Computed values

Within r2SCAN+rVV10, the ligand transfer F* + Zn(CH3)2 → CH3* + ZnF(CH3), which hands CH3 to a top Ga atom (originally bonded to 3 F and 2 O) on fluorinated β-Ga2O3(010), with 11.6 F per nm² (1.37 nm² cell) (remark: the product has a lower form; the surface is metastable, as it has a lower form) is found to have a length of the new C-Ga bond in the product of 1.94 Å.